DFT results

the reaction CO* → C* + O* on Al-terminated θ-CuAl2(001) precovered with 10.9 O per nm² (1.46 nm² cell) was studied in optB88-vdW//rev-vdW-DF2 (remark: the same calculation in rev-vdW-DF2 missed its lab check on clean surfaces' barriers; the surface itself rearranges; the layer rearranges into a higher form than its reference, and a lower one may exist; the layer has a lower arrangement that the search missed; the saddle has no imaginary mode on a rigid slab; may include a further rebuilding of the surface; the saddle is mainly another motion than the bond's breaking), where its reverse barrier referenced to the products adsorbed separately equals 3.62 eV.
As_Si in beta-Si3N4 (charge 0, spin 1/2, about Cs symmetry, nucleus: As with 4 N at 1.84 to 1.93 Å, part of the defect and with the most spin) was studied in r²SCAN on HSE06 geometries (remark: this charge is never the stable one), where its CQ(⁷⁵As) equals -48.2 MHz and its ∫(ρ↑ − ρ↓) dV over the atom's Voronoi cell equals 0.300 electrons.
Within r²SCAN+rVV10, the reaction Si-N + HCl → Si-Cl + H-N of one molecule with one Si-N bond in SiOCN (amorphous, 11 at% H, model formula Si40O40N18C10H14) (at one 1.74 Å bond picked as typical, with the attacked Si bonded to 3 O and 1 N, and the leaving N to 1 H and 2 Si at angles of 107° and 139° to the bond, in the product) (remark: the glass is a bond-switching model; the attacked bond doesn't fully break) is found to have a QTAIM charge of the attacked Si center of 3.16 e, an atoms-in-molecules (AIM) net charge of the leaving nitrogen of -1.66 e, a Bader charge of the chlorine from the molecule of -0.75 e and a Bader charge of the transferred hydrogen of 0.48 e.
Interstitial H in Ir in Fm-3m (most stable site, H next to 6 Ir) was studied in DFT-r2SCAN, where its minimum H-Ir distance equals 1.97 Å and its separation of the hydrogen atom from the closest ideal H-neighboring iridium lattice site equals 1.93 Å.
La,Ta-codoped polar orthorhombic ZrO2 (Pca2₁) with 6.25% La and 6.25% Ta on the cation sites (Zr28La2Ta2O64 SQS (one configuration), (001) film, in-plane strain +2% biaxial, single domain, long axis labelled 1, polarization axis labelled 3 with its sense taken from the fluorite parent) was studied in r²SCAN+rVV10, where its piezoelectric tensor component e33 at fixed internal coordinates equals 0.60 C/m², its e33 − e33^(0), with e33^(0) the clamped-ion term equals -3.22 C/m² and its elastic constant C33 without internal-strain relaxation equals 401 GPa.
An O atom (bonded to 2 In and 2 Zn; 2.68 Å from the defect) at an O vacancy holding one H (charge +1; as H on metal; the missing O was bonded to 3 In and 1 Ga; nearest metals Ga at 1.9 Å, In at 2.3 Å, In at 2.4 Å, In at 2.5 Å and In at 3.0 Å) in a-InGaZnO4 at a low density of 5.53 g/cm³ was studied in LAK on r²SCAN geometries (remark: such values missed their lab check; a learned potential made the glass), where its C_Q(¹⁷O) equals -1.60 MHz.
Au_i in alpha-quartz SiO2 was studied in DD-RSH-CAM (remark: a lower state may be missing; the carriers may be the host's own; a charge may not be stable; this method missed its lab check), where its maximum stable charge state, q_max equals 3 e.
Within rev-vdW-DF2, the band of the rock of CH3 bonded to N (the 2nd highest in wavenumber of 3 such; one mode per cell) at the reacting site after the step SiMe3(NMe2) → SiMe3* + NMe2* on p(2×2) buckled-dimer reconstruction of clean Si(100) (1.2 nm² supercell) (remark: the product may have lower forms) is found to have a wave number (harmonic) of 1116 cm-1.
Within LAK, W on Zr's site in a stack of orthorhombic Hf0.5Zr0.5O2 between W(001) electrodes with 6.0 more O per nm² (2.6 Å from the outer electrode plane, interface 1, nearest neighbours 7 O, 7.5×10¹³ per cm²) (remark: one site in one model) is found to have a Bader electron transfer from the defect to the electrode of 0.19 and a net Bader charge of the W atom of 2.47 e.
Within CCSD(T)//ωB97X-D3(BJ), dissociative electron ionisation of an isolated VO2 molecule giving neutral VO, O⁺ and 2 outgoing electrons (remark: not checked against measurements; a large triples correction) is found to have a reaction threshold energy from thermochemistry at 0 K of 19.23 eV.
Within DFT (LDA), rutile TiO2 with 2 Y for Ti and 1 O vacancy in 8 formula units (lowest arrangement found, (110) film clamped to the lattice of SnO2, space group Imm2) (remark: not checked against measurements; for one orientation of the dopants) is found to have a strain energy with respect to the stress-free structure of 33.8 meV per formula unit, an average biaxial stress (+ tensile, − compressive) of 7.5 GPa, an in-plane misfit strain from the basal lattice constant (tensile positive) of 0.61 % and an in-plane strain ε∥ applied via c (> 0 for tension) of 2.96 %.
SiH3(NSi2H6) adsorbed on bare W(110) surface (1.13 nm² surface unit cell) was studied in rev-vdW-DF2//r²SCAN+rVV10 (remark: this method missed its lab check on desorption), where its ΔE_ads for the molecularly adsorbed state (negative = stable) equals -5.99 eV.
Within r²SCAN + transition-state theory with r²SCAN vibrations, cubic PdAl in P2_13, No. 198 (at stoichiometry) (remark: this method missed its lab check on diffusion in compounds) is found to have an Arrhenius activation energy of the Al net-transport diffusion coefficient (not the tracer one) at 300 °C of 2.81 eV, a log10 of the mass-transport (non-tracer) diffusion coefficient of Al in cm²/s at 100 °C of -38.8, a log10 of the mass-transport (non-tracer) diffusion coefficient of Al in cm²/s at 300 °C of -25.5, a log10 of the mass-transport (non-tracer) diffusion coefficient of Al in cm²/s at 400 °C of -21.9, an Arrhenius prefactor of the net-transport (non-tracer) diffusivity of Al of 0.2 cm²/s and a diffusion activation volume of Al, net mass transport rather than tracer of 1.00 atomic volumes.
Within CCSD(T)//ωB97X-D3(BJ), the gas-phase dissociation VO(OH)2 → V(OH)2 + O (remark: not checked against measurements; some of this molecule's thresholds have a large triples correction) is found to have an energy required to break the bond at T = 0 K of 6.26 eV.
HF precursor or reactant on an unpassivated monoclinic HfO2(-111) surface (coverage 0.76 per nm², reacted: split into F (on Hf) and H (on O), 1 F-H bond opened) was studied in r²SCAN+rVV10 (remark: not checked against measurements), where its ΔE_ads, reactive, from the gas phase (exothermic < 0) equals -2.23 eV.
A Cl atom (bonded to Si; accepting an H bond from O) of intact adsorbed SiHCl3 on amorphous Al2O3 surface with OH at an areal density of 7.2 nm⁻² (0.90 nm⁻² coverage) was studied in r²SCAN+rVV10 (remark: one small patch, and a learned potential made the glass; the surface is metastable, as it has a lower form; at best metastable, as a reacted form is lower; a bond of the surface opens), where its Cl–Si bond length equals 2.28 Å, its r(H···A) as hydrogen-bond acceptor from O–H equals 2.17 Å and its z − z(top heavy atom of the adsorbate-free surface) equals 0.3 Å.